First-principles data

| Crystal | Space group | Case | Method | Remark | Result |
|---|---|---|---|---|---|
| CaCdOS | P63mc | - | MN12-SX | - | calculated minimum direct band gap 2.716 eV |
| Nb8CuNi3Ag12 | R-3m | - | BEEF-vdW | - | net spin moment 0.36 μ_B/atom |
| MgFePd6 | P4/mmm | +2% biaxial strain in the (001) plane, other dimensions held | MVS | - | net spin moment 0.57 μ_B/atom |
| ordered NiGe0.25Si0.75 | P4mm | - | MACE-MPA-0 (machine-learned potential) | without LO-TO splitting | ω_max(Γ) 337 1/cm |
| Hf3Ni3Ge2Si | P-62m | +3.6% biaxial strain in the (10-10) plane | GGA-PBEsol | - | calculated Eg 0.00 eV |
| PbPd6Bi | P4/mmm | - | WC | doubtful | D(E) averaged from about 0.2 eV below to about 0.2 eV above EF 0.481 states/eV per atom |
| IrGe2 | Fm-3m | - | BLYP | - | bulk modulus B0 112 GPa |
| Cd5Zn2Se2Te5 | R3m | - | GGA-PBEsol | doubtful: the gap is so narrow that the bands may be inverted | directionally averaged hole effective mass (harmonic mean) 0.136 m_e |